First-principles data

* layered LiMoO2 [R-3m], at 2 GPa: WC mean density of states in a window of roughly ±0.2 eV centred on EF 0.242 states/eV per atom, mean carrier speed at the Fermi energy 6.572 10⁵ m/s
* CGeSi [P3m1], at 3 GPa: r2SCAN meta-GGA mean density of states in a window of roughly ±0.2 eV centred on EF 0.174 states/eV per atom, direction-averaged Drude plasma frequency 4.268 eV, intraband plasma energy for polarisation parallel to the basal plane 4.529 eV, c-axis unscreened plasma energy 3.690 eV, mean ρ0 × λ over crystal directions 21.02 10⁻¹⁶ Ω m², basal-plane ρλ 19.45 10⁻¹⁶ Ω m²
* Fe2Ga2S5 [P-3m1]: optB86b-vdW (remark: not the ground state) mean density of states in a window of roughly ±0.2 eV centred on EF 0.867 states/eV per atom, spin polarization around the Fermi energy -64.87 %, max. atomic spin moment ms 3.231 μB
* ζ′-Au5Sn, +1.5% [0001] uniaxial strain: HSE06 hybrid DFT mean density of states in a window of roughly ±0.2 eV centred on EF 0.202 states/eV per atom, strain energy per atom 1.316 meV/atom, applied uniaxial stress (σ > 0 for tension) 1.625 GPa
* AuInZr [P63mc]: r2SCAN meta-GGA mean density of states in a window of roughly ±0.2 eV centred on EF 0.272 states/eV per atom, direction-averaged Drude plasma frequency 1.989 eV, intraband plasma energy for polarisation parallel to the basal plane 2.147 eV, c-axis unscreened plasma energy 1.629 eV, mean ρ0 × λ over crystal directions 46.31 10⁻¹⁶ Ω m², basal-plane ρλ 45.61 10⁻¹⁶ Ω m²
* LiCo2Si [Fm-3m]: MS1 mean density of states in a window of roughly ±0.2 eV centred on EF 0.319 states/eV per atom, mean carrier speed at the Fermi energy 6.419 10⁵ m/s
* InPt5 [P-62m], (0001) in-plane biaxial strain of -0.8%: DFT (PBEsol) mean density of states in a window of roughly ±0.2 eV centred on EF 1.075 states/eV per atom, strain energy per atom 2.136 meV/atom, average in-plane stress (tensile positive) -2.624 GPa
* Bi2Se6Sr [P-31m]: PBEsol+D3(BJ) mean density of states in a window of roughly ±0.2 eV centred on EF 0.520 states/eV per atom
* lithium indium ditelluride (LiInTe2) [R-3m]: DFT (PBEsol) mean density of states in a window of roughly ±0.2 eV centred on EF 0.292 states/eV per atom, mean carrier speed at the Fermi energy 3.510 10⁵ m/s, isotropic shear modulus μ (Hill approximation) 20.35 GPa, VRH Young's modulus 51.00 GPa, elastic stiffness coefficient c11 70.58 GPa, elastic stiffness coefficient c12 24.93 GPa
* Ge3Hg4Si [R3m]: AM05+SOC mean density of states in a window of roughly ±0.2 eV centred on EF 0.434 states/eV per atom
* Fe3Zn [P4/mmm]: DFT-LDA mean density of states in a window of roughly ±0.2 eV centred on EF 0.784 states/eV per atom, mean carrier speed at the Fermi energy 3.619 10⁵ m/s, spin polarization around the Fermi energy -26.48 %, max. atomic spin moment ms 2.456 μB
* In3S2Se2 [C2/m], (001) in-plane biaxial strain of -3%: r2SCAN meta-GGA mean density of states in a window of roughly ±0.2 eV centred on EF 0.184 states/eV per atom, strain energy per atom 15.02 meV/atom, average in-plane stress (tensile positive) -3.446 GPa
* AlInScZr [I4/mmm]: r2SCAN+SOC mean density of states in a window of roughly ±0.2 eV centred on EF 0.759 states/eV per atom
* Al3La2Zn [R-3m]: r2SCAN meta-GGA mean density of states in a window of roughly ±0.2 eV centred on EF 0.469 states/eV per atom
* MoW3 [Cmmm]: DFT (PBEsol) mean density of states in a window of roughly ±0.2 eV centred on EF 0.508 states/eV per atom, mean carrier speed at the Fermi energy 7.355 10⁵ m/s
* CuY4Zn [P4/mmm]: DFT (PBEsol) mean density of states in a window of roughly ±0.2 eV centred on EF 1.347 states/eV per atom, isotropic shear modulus μ (Hill approximation) 29.34 GPa, VRH Young's modulus 74.66 GPa, elastic stiffness coefficient c11 87.16 GPa, elastic stiffness coefficient c12 41.21 GPa, elastic stiffness coefficient c13 38.71 GPa
* Sr2NbSnO6 [I4/m]: r2SCAN+rVV10 mean density of states in a window of roughly ±0.2 eV centred on EF 0.700 states/eV per atom
* Ta4W [R-3m]: HSE03 mean density of states in a window of roughly ±0.2 eV centred on EF 0.910 states/eV per atom
* CuPSnTe [R3m], cell parameters taken from CuSnAsTe: r2SCAN meta-GGA mean density of states in a window of roughly ±0.2 eV centred on EF 0.242 states/eV per atom, mean carrier speed at the Fermi energy 3.846 10⁵ m/s
* Cd4Cu [I4/mmm], cell parameters taken from Au4Cu: optB88-vdW mean density of states in a window of roughly ±0.2 eV centred on EF 0.289 states/eV per atom
* Ge5SiSn4 [R3m], at 1 GPa: r2SCAN meta-GGA mean density of states in a window of roughly ±0.2 eV centred on EF 0.071 states/eV per atom
* AgGePSe [R3m]: revTPSS mean density of states in a window of roughly ±0.2 eV centred on EF 0.171 states/eV per atom, mean carrier speed at the Fermi energy 3.481 10⁵ m/s
* ScZrRhCu [F-43m], +1.5% biaxial strain in the (001) plane: DFT (PBEsol) mean density of states in a window of roughly ±0.2 eV centred on EF 0.756 states/eV per atom, mean carrier speed at the Fermi energy 3.851 10⁵ m/s, strain energy per atom 3.251 meV/atom, average in-plane stress (tensile positive) 2.094 GPa
* ScTiW4 [F-43m]: mBEEF mean density of states in a window of roughly ±0.2 eV centred on EF 0.690 states/eV per atom